Computed values

Formula & Symmetry & Case & Method & Density of electronic states g(E) within roughly 0.2 eV on either side of the Fermi level [states/eV per atom] \\
\hline
Mg2Au3Ag4 (001) surface & C2/m, No. 12 & 8.1 Å thick & DFT (PBEsol) & 0.342 \\